Task: estimate the r²SCAN+rVV10 result for Cd3 Mg1 Sr3 [#12].
Answer: elongation of the Wulff shape 1.01, particle flatness (Wulff model) 1.112, largest {hkl} Wulff area fraction 19 %, weighted surface energy γ̄ (Wulff shape) 0.63 J m-2, E_f of a 5 nm nanoparticle -0.101 eV atom⁻¹ and particle sphericity from the Wulff construction 0.95

Task: estimate the r²SCAN+rVV10 result for F8 Mg1 Tl2 [#12].
Answer: elongation of the Wulff shape 1.209, particle flatness (Wulff model) 1.32, largest {hkl} Wulff area fraction 57 %, weighted surface energy γ̄ (Wulff shape) 0.56 J m-2 and E_f of a 5 nm nanoparticle -2.467 eV atom⁻¹

Task: estimate the r2SCAN meta-GGA result for half-Heusler YPdBi [F-43m].
Answer: elongation of the Wulff shape 1, particle flatness (Wulff model) 1, largest {hkl} Wulff area fraction 50 %, weighted surface energy γ̄ (Wulff shape) 1.094 J m-2, E_f of a 5 nm nanoparticle -0.836 eV atom⁻¹ and particle sphericity from the Wulff construction 0.94

Task: estimate the r2SCAN meta-GGA result for As4 Ge1 Rb2 Zn3 [#21].
Answer: elongation of the Wulff shape 1.01, particle flatness (Wulff model) 1.527, largest {hkl} Wulff area fraction 74 %, weighted surface energy γ̄ (Wulff shape) 0.33 J m-2, E_f of a 5 nm nanoparticle -0.345 eV atom⁻¹ and particle sphericity from the Wulff construction 0.87

Task: estimate the r2SCAN meta-GGA result for Heusler Cu2ZrIn.
Answer: elongation of the Wulff shape 1, particle flatness (Wulff model) 1, weighted surface energy γ̄ (Wulff shape) 1.63 J m-2, E_f of a 5 nm nanoparticle -0.077 eV atom⁻¹ and particle sphericity from the Wulff construction 0.98

Q: What does r2SCAN meta-GGA give for Ca2 In1 N1 [#63]?
A: The elongation of the Wulff shape is 1.05, the particle flatness (Wulff model) is 1, the largest {hkl} Wulff area fraction is 53 %, the weighted surface energy γ̄ (Wulff shape) is 0.70 J m-2, the E_f of a 5 nm nanoparticle is -0.706 eV atom⁻¹ and the particle sphericity from the Wulff construction is 0.87.

Task: estimate the r2SCAN meta-GGA result for Ba2NiScPO3 [P4/nmm].
Answer: elongation of the Wulff shape 1, particle flatness (Wulff model) 1.45, largest {hkl} Wulff area fraction 64 %, weighted surface energy γ̄ (Wulff shape) 0.72 J m-2, E_f of a 5 nm nanoparticle -2.477 eV atom⁻¹ and particle sphericity from the Wulff construction 0.84

Q: What does r2SCAN meta-GGA give for Mn6Si2B [P-62m]?
A: The elongation of the Wulff shape is 1, the particle flatness (Wulff model) is 1.024, the largest {hkl} Wulff area fraction is 39 %, the weighted surface energy γ̄ (Wulff shape) is 1.95 J m-2, the E_f of a 5 nm nanoparticle is -0.122 eV atom⁻¹ and the particle sphericity from the Wulff construction is 0.96.